α-Al2O3 [R-3c, no. 167], germanium–yttrium defect pair (GeAl–YAl), charge 0, spin 1/2, about C3 symmetry, nucleus: Al with 6 O at 1.84 to 1.99 Å, 3.49 Å from the atom with the most spin, mean of 3 alike / r²SCAN on HSE06 geometries (remark: this charge is never the stable one) / ²⁷Al quadrupolar coupling constant: -3.18 MHz / site spin magnetisation (Voronoi-cell integration): 0.002 electrons
w-AlN, carbon–carbon defect pair (CN–CN), charge +1, spin 1/2, about Cs symmetry, nucleus: Al with 3 N at 1.89 Å and 2 C at 1.94 to 2.30 Å, 1.94 Å from the atom with the most spin / r²SCAN on HSE06 geometries (remark: this charge is never the stable one) / ²⁷Al quadrupolar coupling constant: 3.00 MHz / site spin magnetisation (Voronoi-cell integration): 0.006 electrons
beta-Ga2O3 [C2/m], Al on Ga's site next to Fe on Ga's site, charge +1, spin 2, on the Ga site with 6 O at a mean 2.00 Å and the Ga site with 6 O at a mean 2.00 Å, about C1 symmetry, nucleus: Al with 6 O at 1.87 to 1.99 Å, part of the defect, 3.07 Å from the atom with the most spin / PBEsol on HSE06 geometries (remark: the ground state is unsure) / ²⁷Al quadrupolar coupling constant: 5.04 MHz / site spin magnetisation (Voronoi-cell integration): 0.004 electrons
MgO [Fm-3m, no. 225], aluminum–hydrogen defect pair (Al_Mg–H_i), charge +1, spin 1/2, about Cs symmetry, nucleus: Al with 6 O at 1.89 to 1.99 Å, part of the defect, 3.5 Å from the atom with the most spin / DD-PBE0 on HSE06 geometries (remark: this charge is never the stable one) / ²⁷Al quadrupolar coupling constant: -4.13 MHz / site spin magnetisation (Voronoi-cell integration): 0.003 electrons